First-principles data

Compound  Space group  Theory  Result
Ag11Sb  Cmcm  r2SCAN meta-GGA  density 10.05 g/cm³; energy above competing phases 23 meV/atom; cohesive energy 2.82 eV/atom; states at Fermi level 0.32 per eV per atom
Au2 I4 Zn1  I41/a, No. 88  HSE06 hybrid DFT  theoretical least direct gap 2.72 eV